LDA gives ScPd6Sn2 in P-62m a density of states within about 0.4 eV of the Fermi level of 0.319 states/eV per atom. optB88-vdW gives a substitutional fluorine impurity at the nitrogen site (site 3 of 8) in ordered CrW0.5Mo0.5N2 in P3m1 (4.17% F substitution) a density of states within about 0.4 eV of the Fermi level of 0.628 states/eV per atom. PBEsol gives MgCuSnS4 in Imma a density of states within about 0.4 eV of the Fermi level of 0.631 states/eV per atom. r²SCAN+rVV10 predicts that a substitutional nickel impurity at the palladium site (9-fold site) in CaPd4Ga6 in P-6m2 (1 in every 12 substituted) has a density of states within about 0.4 eV of the Fermi level of 0.333 states/eV per atom. HSE06 predicts that ScCo4Sb2 in P42/mnm has a density of states within about 0.4 eV of the Fermi level of 0.286 states/eV per atom, a spin polarisation near the Fermi level of -44.62 % and a largest spin moment on one atom of 1.871 μB. AM05 predicts that MgLa2YN in P4/mmm has a density of states within about 0.4 eV of the Fermi level of 0.868 states/eV per atom. PBEsol predicts that Ni3GeS4 in I-42m has a density of states within about 0.4 eV of the Fermi level of 0.746 states/eV per atom. r²SCAN gives a substitutional lanthanum impurity at the yttrium site (8-fold site) in Y3Pd2Ga in P4/mmm (1 in every 12 substituted) a density of states within about 0.4 eV of the Fermi level of 0.565 states/eV per atom. r²SCAN-L gives a substitutional lithium impurity at the platinum site in L12 Pt3Ag in Pm-3m (1 in every 24 substituted) a density of states within about 0.4 eV of the Fermi level of 0.849 states/eV per atom. PBEsol gives a substitutional yttrium impurity at the strontium site in Sr2CaAl9 in R-3m (1 in every 8 substituted) a density of states within about 0.4 eV of the Fermi level of 0.421 states/eV per atom. r²SCAN predicts that a substitutional nickel impurity at the iron site in FeCoAl2 in I41/amd (25% Ni substitution) (remark: doubtful: the cells may be in different spin or electronic states, so their differences needn't come from the stated change) has a density of states within about 0.4 eV of the Fermi level of 0.499 states/eV per atom, a spin polarisation near the Fermi level of -1.05 %, a net spin moment of the cell of 0.438 μB and a largest spin moment on one atom of 0.561 μB. vdW-DF2 predicts that Ni5CuGe2 in Pbam has a density of states within about 0.4 eV of the Fermi level of 0.497 states/eV per atom. PBEsol predicts that a substitutional rubidium impurity at the potassium site in K2LaRuO6 in Fm-3m (1 in every 6 substituted) has a density of states within about 0.4 eV of the Fermi level of 0.474 states/eV per atom. PBEsol gives a substitutional tin impurity at the zinc site (6-fold site) in Zr3Zn3N in Fd-3m (1 in every 12 substituted) a density of states within about 0.4 eV of the Fermi level of 0.622 states/eV per atom. optPBE-vdW predicts that Zr3Ta5C8 in C2/m has a density of states within about 0.4 eV of the Fermi level of 0.281 states/eV per atom. r²SCAN predicts that Li2IrSi3 in P63/mmc has a density of states within about 0.4 eV of the Fermi level of 0.260 states/eV per atom. PBEsol gives a substitutional aluminum impurity at the indium site in Yb2InGe2 in P4/mbm (1 in every 6 substituted) (remark: doubtful: two programs disagree under PBEsol) a density of states within about 0.4 eV of the Fermi level of 4.590 states/eV per atom. HSE06 gives a neutral interstitial xenon atom in Hf5IrGa2 in Fmmm (supercell of 32 atoms) a density of states within about 0.4 eV of the Fermi level of 0.625 states/eV per atom. r²SCAN gives Co substituting for Pt in La2PtAuZn4 in Amm2 (1 in 4) a density of states within about 0.4 eV of the Fermi level of 0.516 states/eV per atom. r²SCAN+SOC predicts that a substitutional bismuth impurity at the tin site (next to 3 Cu and 3 Ni) in Ni2AuCuSn4 in P-3m1 (1 in every 16 substituted) has a density of states within about 0.4 eV of the Fermi level of 0.424 states/eV per atom. LDA predicts that Ir2SnPb7 in Cm has a density of states within about 0.4 eV of the Fermi level of 0.494 states/eV per atom. r²SCAN+D3(BJ)-ATM gives a substitutional germanium impurity at the indium site (site 2 of 2) in BaIrIn2 in R3m (1 in every 16 substituted) a density of states within about 0.4 eV of the Fermi level of 0.505 states/eV per atom. PBEsol gives In3Se in C2/m a density of states within about 0.4 eV of the Fermi level of 0.380 states/eV per atom. LDA predicts that a substitutional gallium impurity at the germanium site (5-fold site) in Ni2ZrGe2 in P4/nmm (1 in every 16 substituted) has a density of states within about 0.4 eV of the Fermi level of 0.549 states/eV per atom.